Simulation summary

DFT (PBEsol) gives MnCoPtNi (space group Pmmm) (-2.25% biaxial strain in the (100) plane) a longest distance from Pt to its first shell of neighbours of 2.568 Å and a strain normal to the (100) plane of 2.250 %. PBE+D3(BJ) gives ZrPt₃Se₈ (space group P2/m) (external pressure of 6 GPa) a longest distance from Pt to its first shell of neighbours of 2.588 Å and a change in volume of -8.736 %. DFT (PBE) predicts that PtNi3Si4 (space group Pmc21) (-1.5% biaxial strain in the (001) plane) has a longest distance from Pt to its first shell of neighbours of 2.795 Å and a strain normal to the (001) plane of 1.373 %. DFT (PBEsol) gives Co2PtNiSi4 (space group Pm) (-1.5% biaxial strain in the (001) plane) a longest distance from Pt to its first shell of neighbours of 2.827 Å and a strain normal to the (001) plane of 1.407 %. DFT (PBE) predicts that Pt₅Ga₃ (space group Cmmm) (external pressure of 10 GPa) has a longest distance from Pt to its first shell of neighbours of 3.111 Å and a change in volume of -4.577 %. r2SCAN meta-GGA gives PtCu₅ (space group Cmmm) (-2% [001] uniaxial strain) a longest distance from Pt to its first shell of neighbours of 2.625 Å and a mean transverse strain of 0.857 %. DFT-LDA predicts that Pt₃PdSi₄ (space group Pm) (ε_biax = +0.75% in the (010) plane) has a longest distance from Pt to its first shell of neighbours of 2.910 Å and a strain normal to the (010) plane of -0.960 %. DFT (PBE) gives Pt₃Cu (space group Pmmm) (+2.4% [001] uniaxial strain) a longest distance from Pt to its first shell of neighbours of 2.898 Å.